First-principles data

| formula | space group | case | functional | result |
|---|---|---|---|---|
| Au3Cd | Fm-3m | - | PBEsol | near-Fermi-level density of states (DOS, window half-width ≈ 0.2 eV) 0.275 states/eV per atom; Fermi velocity averaged over the Fermi surface 13.96 10⁵ m/s |
| Br2CoS2W | - | free-standing 2D crystal | LDA | near-Fermi-level density of states (DOS, window half-width ≈ 0.2 eV) 0.843 states/eV per atom; spin polarisation in the vicinity of the Fermi level 15.54 %; max. atomic spin moment m_s 0.390 μB |